compound  symmetry  theory  volume per atom [A^3/atom]
Nb2VN3  Amm2, orthorhombic  DFT-PBEsol  9.9